According to TASK on r2SCAN geometries, GaSb (F-43m) with O on 3.12% of the Sb sites (5.5×10²⁰ cm⁻³) (periodic array of neutral dopants, at the undoped r2SCAN+rVV10 lattice, site symmetry 3m, no spin-orbit coupling) (remark: not checked against measurements; another form is close in energy, and other methods may prefer it; its carriers are neither clearly free nor bound) has a L-valley energy relative to the conduction band minimum in the undoped host of 0.225 eV and an energy separation of the Δ valley at 0.81 ΓX from the conduction band edge in the undoped material of 0.684 eV.

At the LAK on r2SCAN geometries level, GaAs (F-43m) with F on 3.12% of the As sites (6.9×10²⁰ cm⁻³) (periodic doping, neutral dopants in a C2v configuration, cell held at the pristine r2SCAN size and shape, no spin-orbit interaction) (remark: not checked against measurements) shows a L-valley energy relative to the conduction band minimum in the undoped host of 0.269 eV and a doping-induced change in the conduction valley offset EL − Ec of -0.086 eV.